Computed values

Within HSE06-D3(BJ)//r2SCAN+rVV10, the reaction Sn* + 4 F* + 2 Al(CH3)3(g) → Sn vacancy + SnF2(CH3)2(g) + 2 AlF(CH3)2(g) at a top Sn atom (originally bonded to 6 F) on SnF4(001) surface (surface unit cell of 1.65 nm²) (remark: r2SCAN+rVV10 missed its lab check on which materials etch) is found to have an overall energy of reaction per atom etched of 0.74 eV. Within r2SCAN+rVV10, the etch reaction Co(s) + 2 CH3COOH(g) → Co(CH3COO)2(g) + H2(g) of crystalline Co (space group P63/mmc) (remark: another spin state is close in energy) is found to have an overall energy of reaction per atom etched of 1.16 eV. The etch reaction Cu(s) + HI(g) + PMe3(g) → CuI(PMe3)(g) + 0.5 H2(g) of crystalline Cu (space group Fm-3m) was studied in r2SCAN+rVV10, where its overall energy of reaction per atom etched equals -0.47 eV. Within ωB97M-V//r2SCAN+rVV10, the etch reaction 1/2 In2O3(s) + 3 CH3OH(g) → In(OCH3)3(g) + 1.5 H2O(g) of In2O3(s) (space group Ia-3) (remark: only r2SCAN+rVV10 has a lab check's verdict) is found to have an overall energy of reaction per atom etched of 2.87 eV. The reaction Al* + 3 F* + SiH4(g) → AlHF2(g) + SiH3F(g) at the added Al atom (originally bonded to 5 F) on α-AlF3 (01-12) surface with one additional AlF3 unit on it (surface unit cell of 1.92 nm²) was studied in r2SCAN+rVV10 (remark: this method missed its lab check on which materials etch), where its overall energy of reaction per atom etched equals 3.98 eV. The etch reaction MgCl2(s) + HBr(g) → MgClBr(g) + HCl(g) of MgCl2(s) (space group R-3m) was studied in HSE06-D3(BJ)//r2SCAN+rVV10 (remark: only r2SCAN+rVV10 has a lab check's verdict), where its overall energy of reaction per atom etched equals 2.68 eV. The etch reaction ZrF4(s) + Hdmae(g) → ZrF3(dmae)(g) + HF(g) (dmae = 2-dimethylaminoethoxide) of ZrF4(s) (space group C2/c) was studied in RPBE//r2SCAN+rVV10 (remark: only r2SCAN+rVV10 has a lab check's verdict), where its overall energy of reaction per atom etched equals 0.56 eV. Within ωB97M-V//r2SCAN+rVV10, the reaction Hf* + 4 F* + H(Me2amd)(g) → Hf vacancy + HfF3(Me2amd)(g) + HF(g) (Me2amd = N,N'-dimethylacetamidinate) at a top Hf atom (originally bonded to 5 F and 1 O) on amorphous HfO2 film surface carrying 6.7 fluorine atoms per nm² (surface unit cell of 1.19 nm²) (remark: r2SCAN+rVV10 missed its lab check on which materials etch; one patch of a glass that a learned potential made; the surface is metastable, as it has a lower form) is found to have an overall energy of reaction per atom etched of 4.64 eV. The reaction Mg* + 2 Htfac(g) → Mg vacancy holding 2 H + Mg(tfac)2(g) (tfac = trifluoroacetylacetonate) at a top Mg atom (originally bonded to 5 O) on bare MgO(100) surface (surface unit cell of 1.41 nm²) was studied in HSE06-D3(BJ)//r2SCAN+rVV10 (remark: r2SCAN+rVV10 missed its lab check on which materials etch), where its overall energy of reaction per atom etched equals 0.07 eV. Within HSE06-D3(BJ)//r2SCAN+rVV10, the reaction Al* + 3 F* + 3 HCOOH(g) → Al vacancy + Al(HCOO)3(g) + 3 HF(g) at a top Al atom (originally bonded to 3 F and 3 O) on fluorinated alpha-Al2O3(0001), 10.2 F/nm² (reconstructed surface, 1.37 nm² cell) (remark: r2SCAN+rVV10 missed its lab check on which materials etch; the starting site has a lower form; the surface has many rebuilt forms, and lower ones may exist) is found to have an overall energy of reaction per atom etched of 4.38 eV. The etch reaction MgF2(s) + 2 Hhfac(g) → Mg(hfac)2(g) + 2 HF(g) of MgF2(s) (space group P42/mnm) was studied in r2SCAN+rVV10, where its overall energy of reaction per atom etched equals 2.48 eV. Within r2SCAN+rVV10, the reaction Zr* + 4 F* + 3 Zn(C2H5)2(g) → Zr vacancy + ZrF(C2H5)3(g) + 3 ZnF(C2H5)(g) at a top Zr atom (originally bonded to already come out onto the surface, 6.4 Å from its site, and has 6 F) on ZrO2(-111) (monoclinic, fluorinated surface, 18.0 F/nm²) (reconstructed surface, 1.33 nm² cell) (remark: this method missed its lab check on which materials etch; the surface has many rebuilt forms, and lower ones may exist; the surface is metastable, as it has a lower form) is found to have an overall energy of reaction per atom etched of 6.17 eV. The reaction Al* + 3 F* + 2 HNMe2(g) → Al vacancy + AlF(NMe2)2(g) + 2 HF(g) at a top Al atom (originally bonded to 4 F and 2 O) on amorphous AlOF model (reconstructed surface, 1.39 nm² cell) was studied in HSE06-D3(BJ)//r2SCAN+rVV10 (remark: r2SCAN+rVV10 missed its lab check on which materials etch; one site of one small amorphous model), where its overall energy of reaction per atom etched equals 7.16 eV. Within ωB97M-V//r2SCAN+rVV10, the reaction Zn* + 2 F* + Hhfac(g) → Zn vacancy + ZnF(hfac)(g) + HF(g) at a top Zn atom (originally bonded to 4 F and 1 O) on fluorinated wurtzite ZnO(10-10), with 11.9 F per nm² (1.34 nm² cell) (remark: r2SCAN+rVV10 missed its lab check on which materials etch; the surface is metastable, as it has a lower form) is found to have an overall energy of reaction per atom etched of 2.14 eV. Within ωB97M-V//r2SCAN+rVV10, the reaction Hf* + 4 F* + PMe3(g) → Hf vacancy + HfF4(PMe3)(g) at a top Hf atom (originally bonded to 6 F) on HfF4(100) surface (surface unit cell of 1.52 nm²) (remark: not checked against measurements) is found to have an overall energy of reaction per atom etched of 2.75 eV. The reaction Pt* + 2 HCl(g) + 2 NH3(g) → PtCl2(NH3)2(g) + H2(g) at the added Pt atom (originally bonded to 3 Pt) on Pt(111) + adatom (surface unit cell of 1.67 nm²) was studied in r2SCAN+rVV10 (remark: not checked against measurements; r2SCAN+rVV10's magnetism here may be an artefact), where its overall energy of reaction per atom etched equals -1.84 eV. The etch reaction CuCl2(s) + 2 Hhfac(g) → Cu(hfac)2(g) + 2 HCl(g) of CuCl2(s) (space group C2/m) was studied in HSE06-D3(BJ)//r2SCAN+rVV10 (remark: only r2SCAN+rVV10 has a lab check's verdict), where its overall energy of reaction per atom etched equals 1.53 eV. Within RPBE//r2SCAN+rVV10, the etch reaction Ir(s) + 2 HCOOH(g) → Ir(HCOO)2(g) + H2(g) of crystalline Ir (space group Fm-3m) (remark: only r2SCAN+rVV10 has a lab check's verdict) is found to have an overall energy of reaction per atom etched of 3.74 eV. The reaction La* + 3 F* + 2 Al(CH3)3(g) → La vacancy + LaF(CH3)2(g) + 2 AlF(CH3)2(g) at a top La atom (originally bonded to 9 F) on LaF3(0001) (1.33 nm² cell) was studied in r2SCAN+rVV10 (remark: this method missed its lab check on which materials etch), where its overall energy of reaction per atom etched equals 7.70 eV. Within ωB97M-V//r2SCAN+rVV10, the reaction Zr* + 4 F* + PMe3(g) → Zr vacancy + ZrF4(PMe3)(g) at a top Zr atom (originally bonded to already come out onto the surface, 6.4 Å from its site, and has 6 F) on ZrO2(-111) (monoclinic, fluorinated surface, 18.0 F/nm²) (reconstructed surface, 1.33 nm² cell) (remark: not checked against measurements; the surface has many rebuilt forms, and lower ones may exist; the surface is metastable, as it has a lower form) is found to have an overall energy of reaction per atom etched of 1.67 eV. Within HSE06-D3(BJ)//r2SCAN+rVV10, the reaction Pb* + 2 F* + Al(CH3)3(g) → Pb vacancy + PbF(CH3)(g) + AlF(CH3)2(g) at a top Pb atom (originally bonded to 7 F) on β-phase PbF2(111) (surface unit cell of 1.35 nm²) (remark: r2SCAN+rVV10 missed its lab check on which materials etch; the vacancy's form may be peculiar to r2SCAN+rVV10) is found to have an overall energy of reaction per atom etched of 2.61 eV. Within RPBE//r2SCAN+rVV10, the reaction Ga* + 3 F* + 2 Hhfac(g) → Ga vacancy + GaF(hfac)2(g) + 2 HF(g) at a top Ga atom (originally bonded to 6 F) on hexacoordinate site on the (01-12) face of GaF3 (surface unit cell of 2.01 nm²) (remark: r2SCAN+rVV10 missed its lab check on which materials etch) is found to have an overall energy of reaction per atom etched of 1.68 eV. Within RPBE//r2SCAN+rVV10, the reaction Sc* + 3 F* + H(Me2amd)(g) → Sc vacancy + ScF2(Me2amd)(g) + HF(g) (Me2amd = N,N'-dimethylacetamidinate) at a top Sc atom (originally bonded to 5 F) on ScF3(100), fivefold site (surface unit cell of 1.62 nm²) (remark: r2SCAN+rVV10 missed its lab check on which materials etch; the vacancy's form may be peculiar to r2SCAN+rVV10) is found to have an overall energy of reaction per atom etched of 4.73 eV. The etch reaction NiCl2(s) + CH3OH(g) → NiCl(OCH3)(g) + HCl(g) of NiCl2(s) (space group R-3m) was studied in r2SCAN+rVV10, where its overall energy of reaction per atom etched equals 3.23 eV.